{"compound": "ilmenite-type MgGeO₃", "space_group": "#148", "method": "rigid-ion Morse (force field)", "single-crystal elastic constant C44 [GPa]": 63.89, "νH": 0.291, "polycrystalline P-wave velocity [km s⁻¹]": 7.992, "speed of sound (shear waves, polycrystal) [km s⁻¹]": 4.340, "θD^el [K]": 670.9, "experimental value": "longitudinal speed of sound 7.97 km/s (ilmenite structure, polycrystal), transverse speed of sound 4.21 km/s (ilmenite structure, polycrystal)"}
{"compound": "InAl₂Bi₃", "space_group": "#156", "method": "PET-MAD-S 1.6 (machine-learned potential)", "single-crystal elastic constant C44 [GPa]": 19.41, "νH": 0.273, "polycrystalline P-wave velocity [km s⁻¹]": 3.354, "speed of sound (shear waves, polycrystal) [km s⁻¹]": 1.874, "θD^el [K]": 191.3}
{"compound": "Zr₂FeAu₃", "space_group": "#166", "method": "PET-OMat-S (machine-learned potential)", "single-crystal elastic constant C44 [GPa]": 54.76, "νH": 0.375, "polycrystalline P-wave velocity [km s⁻¹]": 3.857, "speed of sound (shear waves, polycrystal) [km s⁻¹]": 1.727, "θD^el [K]": 221.2}
{"compound": "wurtzite InAs", "method": "GGA-PBEsol", "remark": "doubtful", "single-crystal elastic constant C44 [GPa]": 20.63, "νH": 0.310, "estimated Vickers hardness (empirical correlation) [GPa]": 3.638, "polycrystalline P-wave velocity [km s⁻¹]": 3.961, "speed of sound (shear waves, polycrystal) [km s⁻¹]": 2.079, "θD^el [K]": 227.2, "experimental value": "InAs (F-43m): Poisson's ratio 0.3, longitudinal speed of sound 4.28 km/s, transverse speed of sound 2.35 km/s, Debye temperature 248 K; InAs (sphalerite, F-43m): Vickers hardness 3.3 GPa"}